With HSE06-D3(BJ)//r2SCAN+rVV10, we obtain for the reaction AsH* → As* + H* (decomposition of an adsorbed fragment; the group's H moves to a surface Ge atom that is bonded to its site) bridging neighbouring atoms of two dimers in one row (Ge and Ge) on otherwise bare Si(001) 2×1 surface whose outermost layer is Ge (lateral cell size 2.36 nm²) (remark: not checked against measurements) a reaction energy (to the product, at the best site found) of -0.71 eV. With ωB97M-V/SMD//B3LYP-D4, we obtain for the second transition state in the aqueous cleavage of the Si-O bond of SiF3-OHf(OH)3 (a cluster model of a silicate of Hf) by water (3 further explicit waters, in pure water, associative path; at this point: 2 H transfers) a Wiberg bond index (WBI) for the Si-O bond to the departing group of 0.69, a q_IAO(central Si) of 1.99 e and an IAO partial charge of the leaving oxygen atom of -0.95 e. With PBEsol, we obtain for a 3-atom Sn cluster on TiN(111) terminated by a complete F layer at the positions of the next N layer (lowest-energy structure found, unreacted with the surface) (remark: the same calculation in r2SCAN+rVV10 missed its lab check; the program warned about an electronic state; an idealized termination) an Eb = (E_slab + n E_atom − E_cluster/slab)/n of 2.07 eV. With DD-r2SCAN, we obtain for C incorporated on the N sublattice complexed with B incorporated on the Si sublattice in sinoite (Si2N2O) (minimum-energy configuration at every charge state) (remark: the pair may not be bound; its two charges lie on unlike sites or axes; not checked against measurements) a (−/2−) double acceptor level above the valence band of 5.14 eV, a d(ET − EV)/dp, -1/-2 level of 22 meV/GPa and a linear pressure coefficient of E_CBM − ε(-1/-2) of 41 meV/GPa. With r²SCAN, we obtain for Sn-for-Cu substitution at the Σ5 (310)[001] STGB of θ-CuAl2 (solute swapped for a Cu atom 2.0 Å from the plane of the boundary, one per 0.91 nm² of boundary area) (remark: not checked against measurements) a segregation energy from substitutional solution in the CuAl2 bulk (negative when the solute is bound) of -0.34 eV. With LAK on r2SCAN geometries, we obtain for an O atom (bonded to 4 In; 3.07 Å from the defect) at an O vacancy holding one H (charge +1; as H on metal; the missing O was bonded to 2 In, 1 Ga and 1 Zn; nearest metals Ga at 1.8 Å, Zn at 2.3 Å, In at 2.6 Å, In at 2.9 Å and In at 3.1 Å) in amorphous In-Ga-Zn oxide (In:Ga:Zn = 3:1:1) (remark: such values missed their lab check; a learned potential made the glass) a ¹⁷O NMR quadrupolar coupling parameter C_Q of 2.27 MHz. With r2SCAN+rVV10, we obtain for the reaction HBr(g) → Br(surface) + 1/2 H2(g) on rearranged form of bare C54-TiSi2(001), after adsorbing 7.7 Br per nm² (A = 1.57 nm² per surface cell) (remark: not checked against measurements; a rebuilt layer, which a real surface needn't reach) an avg. reaction energy, zero to current coverage of -1.59 eV. With r2SCAN+rVV10//rev-vdW-DF2, we obtain for the dissociation of adsorbed O3 into O2* and O* on Ir(111) bearing 1.9 hexafluoroacetylacetonate per nm² (1.61 nm² cell, hfac: hexafluoroacetylacetonate) (remark: the same calculation in rev-vdW-DF2 missed its lab check on clean surfaces' barriers; the layer rearranges into a higher form than its reference, and a lower one may exist; an adsorbed state may be short-lived; it may split as it lands; no saddle, as the path falls straight to the products) an energy of the highest point on the proposed path relative to the adsorbed reactant of 0.09 eV. With optB88-vdW on rev-vdW-DF2 geometries, we obtain for an ordered monolayer of the thiol C6H5F9S (R-SH → RS* + H*, R = 1H,1H,2H,2H-perfluorohexyl, H* on a surface anion) on clean wurtzite ZnO(10-10) slab (molecular coverage 2.98 nm⁻², 1 per periodic cell) (remark: this kind of calculation missed its lab check; such changes were mostly too negative) a work function shift ΔΦ on coating (vacuum-level step, excluding band bending) of 0.23 eV. With binary-encounter-Bethe (BEB) theory on G0W0 levels//ωB97X-D3(BJ), we obtain for gaseous AsOI (name: iodooxoarsenic) (remark: not checked against measurements) a total EI cross section (12 eV) of 0.857 Å², a total EI cross section (15 eV) of 2.52 Å², a total EI cross section (20 eV) of 5.00 Å², a total EI cross section (30 eV) of 8.11 Å², a total EI cross section (50 eV) of 10.2 Å² and a total EI cross section (70 eV) of 10.4 Å². Calculations on cubic NiAl (space group Pm-3m) ((112)[11-1] shear loading, all other σij = 0) with r²SCAN (remark: past the first instability in r2SCAN) yield a deformation energy (14% strain in shear) of 50.0 meV per atom, a deformation energy (17.5% strain in shear) of 80.6 meV per atom, a deformation energy (21% strain in shear) of 118.1 meV per atom, a deformation energy (24.5% strain in shear) of 161.6 meV per atom, a deformation energy (28% strain in shear) of 208.9 meV per atom and a deformation energy (31.5% strain in shear) of 257.4 meV per atom. With LAK on r2SCAN geometries, we obtain for InN (P63mc) with Ge on 1.39% of the In sites (4.5×10²⁰ cm⁻³) (periodic array of neutral dopants, at the undoped r2SCAN lattice, no spin-orbit coupling) (remark: not checked against measurements) a ratio of doped to pristine band group velocity at the Fermi level, with supercell folding corrected for of 1, a Bloch character of the unfolded band at the Fermi energy of 98 %, a Ge-projected weight of the band at EF of 0.5 % and a host band weight on the substitution site before doping (at the Fermi surface) of 0.6 %. With HSE06, we obtain for Ta incorporated on the In sublattice in zincblende InP (space group F-43m) (minimum-energy configuration at every charge state) a change in defect formation energy at -1.5% volumetric strain under hydrostatic deformation, charge state +1, Fermi level at the VBM of -19 meV, a change in defect formation energy at +1.5% volumetric strain under hydrostatic deformation, charge state +1, Fermi level at the VBM of 19 meV, a strain-induced change in formation energy of the defect in charge state +1 with the Fermi level at the valence band maximum, most favourable orientation, (001) biaxial strain of -2% of 10 meV, a strain-induced change in formation energy of the defect in charge state +1 with the Fermi level at the valence band maximum, most favourable orientation, (001) biaxial strain of +2% of 119 meV, a formation enthalpy change of the defect in charge state +1 with uniaxial loading along [110] to -1% strain, preferred orientation, Fermi energy at the valence-band edge of 36 meV and a formation enthalpy change of the defect in charge state +1 with uniaxial loading along [110] to +1% strain, preferred orientation, Fermi energy at the valence-band edge of 32 meV. Calculations on MeOH adsorbed on hydroxylated α-Al2O3(1-102), with 4.1 terminal OH and 4.1 bridging OH per nm² (coverage 0.82 per nm², intact) with rev-vdW-DF2//r2SCAN+rVV10 (remark: not checked against measurements) yield an adsorption energy (negative if bound) of -1.63 eV. With HISS, we obtain for N replacing O, plus added H, near the interface of an amorphous Al2O3 layer on amorphous InGa3Zn2O8 (0.2 Å deep in a-InGa3Zn2O8, measured from interface 1) (remark: one site in one model; a metastable level in HSE06; the glass itself may hold the carrier; the passivant doesn't stay bonded at the defect; a nearby site is lower; a lower state of another sort isn't counted; includes a wider rearrangement of the stack; its depth differs with its charge; the same calculation in HSE06 missed its lab check) a trap energy ET − EV for the +3/+2 transition, with respect to the a-InGa3Zn2O8 valence band of 2.90 eV. Calculations on CO on Se's site in free-standing monolayer 1T-PtSe2 with dielectric-dependent range-separated hybrid r2SCAN (remark: such values missed their lab check) yield a (+/0) donor level above the valence band of 0.50 eV, a donor ionization energy (+/0) of 1.98 eV, a (+1/0) charge transition level relative to the vacuum level of -5.95 eV, an acceptor ionization energy (0/−) of 1.62 eV, a (0/−) acceptor level below the conduction band of 0.86 eV and a (0/-1) charge transition level relative to the vacuum level of -4.82 eV. With PBEsol, we obtain for perovskite SrTiO3 with 1 Sr replaced by Na and 1 Ti by Nb in a supercell of 8 formula units (space group Cm, single quasi-random configuration, relaxed stress-free cell) (remark: not checked against measurements) a lowest non-acoustic phonon frequency at the gamma point (40-atom cell, LO-TO splitting omitted) of 32 cm^-1 and an ω_max(Γ) (optical modes, 40-atom cell, no LO-TO splitting) of 845 cm^-1. Calculations on C incorporated on the O sublattice in A-type La2O3 (M_tot = 1 μ_B at q = -1, M_tot = 0 μ_B at q = -2) with DD-r2SCAN (remark: the host also self-traps holes; such values missed their lab check) yield a free-to-bound emission linewidth at 0 K (hole capture in charge state -2) of 0.42 eV. With harmonic transition-state theory on RPBE//rev-vdW-DF2, we obtain for the reaction HfH(cyclo[CCHCHCHCH])Cl* → HfH(cyclo[CCHCHCHCH])* + Cl* on Hf/N-terminated HfN(100) a log10 of the forward rate constant in s⁻¹ at 200 °C of 1.8, a log10 of the forward rate constant in s⁻¹ at 300 °C of 3.7, a log10 of the forward rate constant in s⁻¹ at 400 °C of 5.1 and a lg(k_rev/s⁻¹) at 300 °C, site-normalised, unit coverages of 7.1. With r²SCAN, we obtain for nitrogen vacancy (V_N) in the vicinity of the Al2O3/Al0.25Ga0.75N(0001) interface (interface 2: N-polar Al0.25Ga0.75N(000-1) against Al2O3, site 6.1 Å into Al0.25Ga0.75N with 1 Al and 3 Ga neighbours) (remark: one site in one model; the same calculation in HSE06 missed its lab check) a U_eff = E(q+1) + E(q−1) − 2E(q) at q = +2 of -0.12 eV and a U_eff = E(q+1) + E(q−1) − 2E(q) at q = +1 of 2.56 eV. Calculations on a Ga atom (bonded to 4 O at 1.81 to 1.85 Å) in amorphous In-Ga-Zn oxide (In:Ga:Zn = 1:4:1) (defect-free, quenched sample 6) with HSE06 on r2SCAN geometries (remark: such values missed their lab check; a learned potential made the glass) yield a quadrupole interaction constant C_Q of the ⁷¹Ga nucleus of 21.1 MHz. With r²SCAN, we obtain for an In atom (bonded to 7 O; 2.98 Å from the defect) at an O vacancy holding one H (charge -1; as H on metal; the missing O was bonded to 3 In and 1 Zn; nearest metals In at 1.8 Å, In at 2.1 Å, Zn at 2.2 Å, In at 2.3 Å and Ga at 3.2 Å) in a-InGaZnO (In:Ga:Zn = 2:1:1) (remark: such values missed their lab check, which had only other elements; a learned potential made the glass; it may ionize in a larger cell; metals trap two of the electrons, and in HSE06 such forms are almost never as stable as charge +1; the sign means little, as η is near 1) a QCC C_Q for In-115 of -239 MHz and an EFG asymmetry parameter η of 0.95. Calculations on O bound to the B vacancy in hexagonal TaB2 (space group P6/mmm) (O coordinated by 1 B, vacancy formation energy included, O from H2O releasing H2, removed B referenced to elemental B) with PBEsol on rescaled r2SCAN geometries (remark: not checked against measurements; the real crystal is probably full of vacancies, unlike this ideal one) yield an E_sol (no ZPE) of 3.25 eV and a solution energy E_sol with r²SCAN ZPE of 3.06 eV. With r²SCAN, we obtain for N incorporated on the O sublattice complexed with Mg incorporated on the Sc sublattice in C-type Sc2O3 (charge 0, on the Sc site with 6 O at 2.08 to 2.16 Å, atom: Mg with 5 O at 1.97 to 2.14 Å, part of the defect) a ground-state Bader charge of Mg of 1.68 e.